First-principles data

When a Zn atom (bonded to 4 O; 3.90 Å from the defect) at interstitial H (charge +1; as a hydroxyl; nearest metals Ga at 2.5 Å, Zn at 2.5 Å, Ga at 2.7 Å, Ga at 3.4 Å and In at 3.4 Å) in a-InGaZnO$_4$ cooled at a rate of 270 × 10¹² K/s is calculated with LAK on r2SCAN geometries (remark: such values missed their lab check; a learned potential made the glass), the ⁶⁷Zn quadrupole coupling constant (C_Q) is -31.6 MHz.